DFT results

α-Al₂O₃, Y atom occupying an Al lattice site complexed with an O self-interstitial, charge -1, spin 1/2, about C1 symmetry, nucleus: O with 3 Al at 1.84 to 2.00 Å and 1 O at 1.86 Å, with the most spin by HSE (remark: this charge is never the stable one) → local p-channel spin population (PAW-sphere projection) 0.453 electrons
polar orthorhombic (Pca21) ZrO₂ with Be on 3.12% of the cation sites and compensating vacancies on 1.56% of the O sites, (001) film at +2% biaxial strain, one quasi-random Zr31BeO63 cell, uniform polarization reversal through the tetragonal structure by LDA (remark: not checked against measurements; the tetragonal structure is distorted) → energy of the switched state relative to the initial state, with the dopant sites unchanged 2.9 meV per formula unit, spontaneous polarization Ps (half the switched charge along c) 45.8 μC/cm2
Na atom inserted into amorphous HfSiO₄, charge +1, mean over cells by HSE06 on r²SCAN geometries (remark: not checked against measurements; a learned potential made the glass; a lower path may be missing) → Em (10 Å, from lowest-energy site) 1.56 eV
gas-phase protolysis TiCpCl3 + N2H4 → Ti(NH2NH)CpCl2 + HCl by r²SCAN-D4//ωB97X-D3(BJ) (remark: the same calculation in ωB97M-V missed its lab check on transition metals' reaction enthalpies) → ΔH_rxn at 298 K 16.0 kJ/mol
polar orthorhombic (Pca2_1) Hf₀.₅Zr₀.₅O₂, Sr on 3.12% of cation sites, compensating O vacancies on 1.56% of O sites, uncompensated O vacancies on 1.56% of O sites, stress-free, one quasi-random Zr16Hf15SrO62 cell, uniform polarization reversal through the tetragonal structure by GGA-PBEsol (remark: not checked against measurements) → polarization switching barrier 52.7 meV per formula unit, energy of the switched state relative to the initial state, with the dopant sites unchanged 28.2 meV per formula unit, spontaneous polarization Ps (half the switched charge along c) 48.9 μC/cm2
monoclinic ZrO2 (space group P21/c), F on O's site next to interstitial F, charge -1, spin 1/2, on the O site with 3 Zr at a mean 2.09 Å, about C1 symmetry, nucleus: Zr with 7 O at 2.05 to 2.21 Å, 4.08 Å from the atom with the most spin by PBEsol on HSE06 geometries (remark: hardly checked against measurements for such a metal; the orbital term is left out, and may be large; the isotropic part lacks core polarization) → ⁹¹Zr anisotropic hyperfine coupling constant b (A∥ = a + 2b) 0.73 MHz
SiH₂I₂* → SiH₂I* + I* on Co/Si-terminated CoSi(100) with 5.1 I/nm² preadsorbed, 1.17 nm² cell by harmonic transition-state theory on RPBE//rev-vdW-DF2 (remark: the layer rearranges into a higher form than its reference, and a lower one may exist; the search may have missed a lower arrangement of the layer; any barrier to entering the layer is left out; only an estimate, as no saddle converged) → log10 γ (reaction probability per gas-phase collision with the surface, no blocking by the layer, 300 °C) -30.9
Tc–Re pair (neutral atoms, isolated), lowest electronic state found, classical scattering by the repulsive part of the potential, by centre-of-mass energy by scalar-relativistic PBE0 (remark: not checked against measurements) → σMT(E = 100 eV) 4.69 Å², σMT(E = 300 eV) 3.22 Å², σMT(E = 1000 eV) 1.94 Å², σMT(E = 3000 eV) 1.09 Å²